According to r²SCAN, an In atom (with a share of the trapped electrons; neighbours O at 2.08, 2.17 and 2.26 Å; nearest metal Ga at 2.64 Å; 1.57 Å from the defect) at an O vacancy holding one H (charge -1; as H on metal; the missing O was bonded to 1 In, 1 Ga and 1 Zn; nearest metals In at 1.6 Å, Ga at 1.7 Å, Zn at 2.5 Å, Zn at 2.7 Å and Ga at 3.7 Å) in amorphous InGaZnO4 (a-InGaZnO4) (remark: such values missed their lab check, which had only other elements; a learned potential made the glass; metals trap two of the electrons, and in HSE06 such forms are almost never as stable as charge +1) has a ¹¹⁵In quadrupolar coupling constant C_Q of 361 MHz and an EFG asymmetry parameter η of 0.74.